Zn5Cu4 (I4/mmm), at 12 GPa
functional: r²SCAN
N(E) within ~0.2 eV of EF: 0.197 states/eV per atom

HfCo2Cu (P4/mmm)
functional: LDA
vL (polycrystal): 5.299 km/s
polycrystalline transverse sound velocity: 2.821 km/s
Debye temperature ΘD from the average sound velocity: 408.5 K

AlB2 (aluminium diboride) (P6/mmm)
functional: r2SCAN+D3(BJ)-ATM
N(E) within ~0.4 eV of EF: 0.116 states/eV per atom
isotropically averaged Drude plasma energy: 9.165 eV
intraband plasma frequency ωp (E ∥ ab): 8.437 eV
intraband plasma frequency ωp (E ∥ c): 10.47 eV
(ρλ)_avg over directions: 9.221 10⁻¹⁶ Ω m²
ρλ perpendicular to the c-axis: 11.18 10⁻¹⁶ Ω m²

Zr4CN3 (Pmmm)
functional: r²SCAN
B0: 255 GPa

Sc4InC2S (P-6m2)
functional: LDA
N(E) within ~0.2 eV of EF: 0.372 states/eV per atom

CaLi2As2 (P-3m1)
functional: PBEsol
heat of formation: -0.57 eV/atom

AlS (aluminium monosulfide) (R-3m)
functional: vdW-DF2
remark: without LO-TO splitting
maximum zone-center phonon frequency (no LO-TO splitting): 473 cm⁻¹

CaLaPt4 (C2/m)
functional: SevenNet-0 (machine-learned potential)
remark: doubtful: it relaxed to a cell whose proportions differ from the given one's by over 8%
average volume per atom: 22.5 Å³ per atom

TiAgAu (I4mm)
functional: MN15-L
magnetic moment per atom: 0.24 μ_B/atom

CaGeP2O8 (C2/m)
functional: PBEsol
B0: 86 GPa

ordered MgNi2As0.5P1.5 (Amm2)
functional: r²SCAN
N(E) within ~0.2 eV of EF: 0.423 states/eV per atom

CuInSiTe3Se (P1)
functional: PET-OMAD-S (machine-learned potential)
min. optical phonon freq. at Γ (imag. as negative): 53.51 cm⁻¹